TiO2 in the anatase structure with Ti-site substitution of 1 Zr per 8 f.u., (101) film at +2% biaxial strain, space group P1, the ideal anatase cell's axes by DFT (LDA) (remark: the same calculation in r2SCAN+rVV10 missed its lab check; the cell is polar, so this may be a frozen ferroelectric's response; r2SCAN+rVV10 missed a lab check of how strain shifts anatase's soft mode) -> soft-mode frequency along a 126 cm-1, soft-mode frequency along b 69 cm-1, soft-mode frequency along c 291 cm-1, soft-mode share of the ionic permittivity along a 0.14, soft-mode share of the ionic permittivity along b 0.32, soft-mode share of the ionic permittivity along c 0.28
SiF2I2* dissociation to SiF2I* + I* on Ni-terminated δ-Ni2Si(100) (cell axes ordered b < a < c) by harmonic transition-state theory on optB88-vdW//rev-vdW-DF2 (remark: the same calculation in rev-vdW-DF2 missed its lab check on barriers) -> log10 of the forward rate constant in s⁻¹ (200 °C) 9.6, log10 of the forward rate constant in s⁻¹ (300 °C) 10.1, log10 of the forward rate constant in s⁻¹ (400 °C) 10.5, log10 of the reaction probability per collision from the gas (300 °C) 0.0
gaseous MnOCl2, name: dichlorooxomanganese by ωB97M-V//ωB97X-D3(BJ) (remark: spin-contaminated) -> O 2p share of the orbital emptied by vertical ionization 68 %, Mn 3d share of the orbital emptied by vertical ionization 25 %, Cl 3p share of the orbital emptied by vertical ionization 6 %, root-mean-square radius of the orbital emptied by vertical ionization 1.3 Å
β-Si3N4(0001) with surface group densities of 6.0 nm⁻² (OH) and 6.0 nm⁻² (NH), reaction OH* + AcOH → OAc* + H2O (AcOH = acetic acid), 1.50 nm² surface unit cell by r2SCAN+rVV10 (remark: the slab has a lower form) -> length of the new Si-O bond in the product 1.68 Å
gas-phase dissociative ionization e⁻ + SiMe(OEt)2 → Si(OEt)2 + CH3⁺ + 2 e⁻ by CCSD(T)//ωB97X-D3(BJ) (remark: not checked against measurements) -> thermochemical threshold energy at 0 K 11.48 eV
Al (Fm-3m), Ca on Al's site by PBEsol + defect scattering theory -> residual resistivity in the dilute limit 2.81 μΩ cm per at.%
alpha-alumina (R-3c), Cr substituting for Al (CrAl) by DFT-r2SCAN -> distance from the Cr atom to its nearest neighbour, O (charge +3) 1.72 Å, displacement of the Cr atom from the lattice site (charge +3) 0.01 Å, distance from the Cr atom to its nearest neighbour, O (charge 0) 1.94 Å, displacement of the Cr atom from the lattice site (charge 0) 0.03 Å, distance from the Cr atom to its nearest neighbour, O (charge -1) 1.97 Å, displacement of the Cr atom from the lattice site (charge -1) 0.09 Å
bare (101) surface of anatase TiO2, Mo atom (in MoO2; bonded to 2 O, and to 2 O of the surface) of the adsorbed product of the step MoO2Cl* → MoO2* + Cl* (earlier: MoO2Cl2 dissociates at its bond to Cl), adsorbed at a surface density of 0.86 × 10¹⁴ per cm² by HSE06 ΔSCF on r2SCAN+rVV10 geometries (remark: its lab check passed, but had no case like this; its calibration, in a metal, may not carry over; the product may have lower forms; functionals disagree widely; less sure for a transition metal in a compound) -> core-level Mo 3d5/2 binding energy (from the vacuum level of the adsorbate-free surface, calibrated to one measured line) 238.34 eV
Ce-doped polar orthorhombic HfO2 (Pca2₁) with Ce on 6.25% of cation sites, (001) film, biaxial strain ε = +1%, one quasi-random cation arrangement in a Hf30Ce2O64 cell by r2SCAN+rVV10 -> density 10.142 g/cm³, effective polar phonon frequency 292 cm-1
BiPh3 adsorbed on α-cristobalite SiO2(101) with 4.9 single silanols per nm², coverage 0.61 × 10¹⁴ cm⁻², molecular state by RPBE-D3//r2SCAN+rVV10 (remark: the same calculation in r2SCAN+rVV10 missed its lab check) -> adsorption energy (negative if bound) -1.04 eV
isolated Ti⁰–V⁰ atom pair, lowest potential curve found, separated-atom asymptote set to zero by scalar-relativistic MP2 (remark: not checked against measurements; less sure, as one determinant describes the pair poorly; far from CCSD(T), as second order isn't enough) -> interaction energy (1.5 Å apart) -3.647 eV, interaction energy (1.6 Å apart) -3.472 eV, interaction energy (1.8 Å apart) -4.252 eV
amorphous InGaZnO4 of low density (5.24 g/cm³), In atom (neighbours O at 2.10, 2.15, 2.18, 2.26 and 2.30 Å; H at 1.86 Å; nearest metal Ga at 3.00 Å; 1.86 Å from the defect) at interstitial H (charge -1; as H on metal; nearest metals In at 1.9 Å, In at 2.1 Å, Ga at 3.1 Å, Ga at 3.1 Å and Zn at 3.4 Å) by DFT-r2SCAN (remark: not checked against measurements; a learned potential made the glass; usually not the lowest form at this charge; without the cell's charged background, about 0.2 eV higher per unit of positive charge; with the core hole its sign may differ) -> initial-state In 1s binding-energy shift (relative to its element's mean in the defect-free film) -0.50 eV, initial-state In 1s binding-energy shift (relative to the same atom without the defect) -0.60 eV
Ga vacancy near the interface of Al2O3 on GaN(0001), depth 3.4 Å in GaN, interface 1 = Ga-polar (0001) GaN meeting Al2O3, 4 N nearest neighbours by DFT-HSE06 (remark: one site in one model; the defect moves or rebonds away from this site; includes a wider rearrangement of the stack; not converged with the cell's size; this method missed its lab check) -> effective correlation energy U (charge +3) 0.98 eV, effective correlation energy U (charge +2) 1.68 eV, effective correlation energy U (charge +1) -1.66 eV
isolated B⁰–S⁰ atom pair, lowest state found, V(r)/(Z_1Z_2e²/4πε_0r) by scalar-relativistic r2SCAN (remark: not checked against measurements) -> screening function (0.07 Å apart) 0.630, screening function (0.1 Å apart) 0.534, screening function (0.125 Å apart) 0.470, screening function (0.15 Å apart) 0.418, screening function (0.2 Å apart) 0.340, screening function (0.25 Å apart) 0.280
atomic Al adsorbed on Al/Sc-terminated Al3Sc(111) precovered with 16.4 Al per nm², 1.16 nm² cell by rev-vdW-DF2 (remark: this method missed its lab check on clean surfaces; the surface itself rearranges; the layer rearranges into a lower form than its reference; an adsorbed state may be short-lived) -> formation energy (against Al(s)) 0.34 eV, change in adsorption energy from the clean surface (positive if weaker) 0.29 eV
one Li atom on a free-standing pristine TiS2 monolayer with the octahedral 1T structure by rev-vdW-DF2 on r2SCAN+rVV10 geometries (remark: the same calculation in r2SCAN+rVV10 missed its lab check) -> binding energy (at its deepest site, against the free atom, positive if bound) 3.40 eV, energy relative to the free atom (at the transition state for passing through) -0.34 eV